First-principles data

According to HSE06+rVV10 on r2SCAN+rVV10 geometries, one scandium atom on an unsupported 1T-HfSe2 monolayer with two selenium vacancies, one on each side, at the closest possible distance (remark: not checked against measurements; may not be converged; the empty opening is metastable) has a cross-layer diffusion barrier starting at the landing site of 1.40 eV.
According to RPBE on r2SCAN+rVV10 geometries, one Cs atom on free-standing monolayer 1H-MoS2 with O in place of both S atoms of one column (remark: not checked against measurements) has a cross-layer diffusion barrier starting at the landing site of 12.93 eV.
At the r2SCAN+rVV10 level, one Mn atom on a free-standing trigonal-prismatic (1H) MoSe2 monolayer with two adjacent Se top-bottom pairs missing (remark: not checked against measurements; the path didn't fully converge; a trap on the path costs more to leave; assumes that the spin changes freely; leaving the opening costs more) shows a cross-layer diffusion barrier starting at the landing site of 0.31 eV.
According to r2SCAN+rVV10, a free-standing graphene sheet with one Br atom on it and a V_6 pore (one missing hexagon) whose 6 edge atoms are replaced by N (remark: r2SCAN+rVV10 missed the one such barrier measured) has a barrier height for translocation through the sheet starting from where it lands of 0.56 eV, a saddle-point energy for passage through the sheet relative to the isolated atom of 0.02 eV, an E_TS for penetration relative to ½ Br2 of 1.18 eV and an energy at the highest point of the path through the sheet, relative to an adatom on the pristine sheet of 0.76 eV.
According to rev-vdW-DF2 on r2SCAN+rVV10 geometries, free-standing defect-free h-BN monolayer with one Ta adatom, at 2% biaxial tensile strain (remark: not checked against measurements; assumes that the spin changes freely) has a cross-layer diffusion barrier starting at the landing site of 3.43 eV.
At the RPBE on r2SCAN+rVV10 geometries level, a single In atom on unsupported pristine trigonal-prismatic (1H) monolayer MoS2 at 6% equibiaxial tensile strain (remark: not checked against measurements) shows a cross-layer diffusion barrier starting at the landing site of 3.93 eV.
According to HSE06+rVV10 on r2SCAN+rVV10 geometries, one Nb atom on a free-standing trigonal-prismatic (1H) WSe2 monolayer with two adjacent Se top-bottom pairs missing (remark: not checked against measurements; leaving the opening costs more) has a cross-layer diffusion barrier starting at the landing site of 1.35 eV.
According to HSE06+rVV10 on r2SCAN+rVV10 geometries, one Co atom on free-standing monolayer 1T-PtSe2 with one Pt vacancy (remark: not checked against measurements; the top is a crossing of two electronic states; a trap on the path costs more to leave; from below, a trap on the path costs more to leave; leaving the opening costs more; this method shows no barrier at that structure) has an energy barrier for penetration through the sheet from above, measured from the landing site of -0.04 eV.
At the RPBE on r2SCAN+rVV10 geometries level, Mn on free-standing pristine graphene under +2% biaxial strain (tensile) (remark: not checked against measurements; assumes that the spin changes freely) shows a cross-layer diffusion barrier starting at the landing site of 7.23 eV.
According to HSE06+rVV10 on r2SCAN+rVV10 geometries, one Cd atom on a free-standing trigonal-prismatic (1H) WSe2 monolayer with two adjacent Se top-bottom pairs missing (remark: not checked against measurements) has a cross-layer diffusion barrier starting at the landing site of 1.45 eV and a through-plane migration barrier across the sheet from the deepest site of 1.58 eV.
According to r2SCAN+rVV10, one Se atom on free-standing monolayer h-BN with a single B vacancy whose 3 rim atoms are replaced by O (remark: r2SCAN+rVV10 missed the one such barrier measured; bonds of the sheet break open; the atom probably desorbs more easily than it passes) has a barrier height for translocation through the sheet starting from where it lands of 3.57 eV.